Q: What does PBE give for Na2BaSi4 in Ima2, No. 46?
A: The ΔHf is -0.2 eV/atom.

Task: estimate the r2SCAN+rVV10 result for Bi5SbS6 in P3m1, No. 156 (remark: doubtful: it includes the strain energy of another functional's geometry).
Answer: ΔHf -0.3 eV/atom

Task: estimate the PBEsol+D3(BJ) result for CdHgCl4 in P-4m2, No. 115 (remark: doubtful: it includes the strain energy of another functional's geometry).
Answer: ΔHf -0.9 eV/atom

Q: What does PBEsol give for MnN in P63mc?
A: The ΔHf is -0.4 eV/atom.

Experiment gives Mg2Si (Fm-3m) a formation enthalpy of -63.59 kJ/mol (cubic).
Q: What does SevenNet-l3i5 (machine-learned potential) give for cubic dimagnesium silicide?
A: The ΔHf is -0.1 eV/atom.

Task: estimate the PBE result for YScSi2O7 in C2/c (C2 order with 33% unlike pairs).
Answer: ΔHf -3.2 eV/atom

Q: What does WC give for Ti5NiGe3Si3 in Imm2 (remark: doubtful: it includes the strain energy of another functional's geometry)?
A: The ΔHf is -0.4 eV/atom.

Task: estimate the optB88-vdW result for Nb2VRu3Si3 in Amm2, No. 38 (remark: doubtful: it includes the strain energy of another functional's geometry).
Answer: ΔHf -0.5 eV/atom

Task: estimate the PBEsol result for LiAgCuS2 in C2/m, No. 12.
Answer: ΔHf -0.3 eV/atom

Task: estimate the PET-OMat-S+D3(BJ) (machine-learned potential) result for YScAlN3 in Imm2.
Answer: ΔHf -1.6 eV/atom

Task: estimate the MACE-MPA-0 (machine-learned potential) result for Al4P2AsSb in Cm, No. 8.
Answer: ΔHf -0.4 eV/atom

When YAlO3 (perovskite, Pnma) is measured, the formation enthalpy is -1813.4 kJ/mol (298 K).
Task: estimate the MACE-MPA-0+D3(BJ) (machine-learned potential) result for YAlO3 (yttrium monoaluminate) in R-3, No. 148.
Answer: ΔHf -3.4 eV/atom